Calculated properties

Task: estimate the r2SCAN+D4 result for the (100) surface of CaMg2Zn9 (C2/m) (12.7 Å film).
Answer: density of states within about 0.2 eV of the Fermi energy 0.295 states/eV per atom

Q: What does optB88-vdW give for IrLa2Ca (#166)?
A: The density of states within about 0.2 eV of the Fermi energy is 1.066 states/eV per atom and the average electron speed at the Fermi level is 2.985 10⁵ m/s.

Q: What does DFT (r2SCAN) give for the (110) surface of Hf2AgCu (P4mm) (14.1 Å film)?
A: The density of states within about 0.2 eV of the Fermi energy is 0.624 states/eV per atom.

Q: What does N12 give for the (10-10) surface of InPtTh (#189) (6.5 Å thin film)?
A: The density of states within about 0.2 eV of the Fermi energy is 1.217 states/eV per atom.

Task: estimate the r2SCAN+SOC result for the (11-20) surface of PtRu6 (#166) (5.4 Å thin film).
Answer: density of states within about 0.2 eV of the Fermi energy 1.260 states/eV per atom

Task: estimate the DFT (PBEsol) result for the (110) surface of Rh4ZrSc5 (#123) (6.8 Å thin film) (remark: doubtful).
Answer: density of states within about 0.2 eV of the Fermi energy 0.821 states/eV per atom

Task: estimate the GAM result for the (110) surface of WNb8 (#139) (13.8 Å thin film).
Answer: density of states within about 0.2 eV of the Fermi energy 1.337 states/eV per atom

Task: estimate the WC result for Ta2AuAl (P4mm).
Answer: density of states within about 0.2 eV of the Fermi energy 0.564 states/eV per atom and average electron speed at the Fermi level 3.742 10⁵ m/s

Task: estimate the DFT (PBEsol) result for the (110) surface of Sn3AuNi (#14) (9.2 Å thin film).
Answer: density of states within about 0.2 eV of the Fermi energy 0.395 states/eV per atom

Q: What does DFT (r2SCAN) give for the (10-10) surface of ZnRh3La2 (#194) (14.5 Å thin film)?
A: The density of states within about 0.2 eV of the Fermi energy is 0.643 states/eV per atom.

Q: What does DFT (PBEsol) give for the (001) surface of α-YC2 (6.1 Å thin film)?
A: The density of states within about 0.2 eV of the Fermi energy is 0.282 states/eV per atom.

Q: What does rVV10 give for a 2D form of Ge2Si3C5 (#44) (2L)?
A: The density of states within about 0.2 eV of the Fermi energy is 0.140 states/eV per atom.